DFT results

Crystal  Space group  Theory  ΔEf [eV/atom]
MgGeB2O6  C2/c  r2SCAN  -2.42
(ClO2)BF4  Cc  r²SCAN+rVV10  -1.72
FeMo(SO4)3  P21/c  r2SCAN  -1.52
AgUF6 (silver uranium fluoride)  P42/m  PBEsol  -2.81